Computed values

Crystal	Space group	Theory	Result
NbW3	Fm-3m	PET-OMAD-S (machine-learned potential)	volume 16.1 Å³/atom
BaNb₂O₆	C2/m, no. 12	rev-vdW-DF2	electron effective mass 1.07 m_e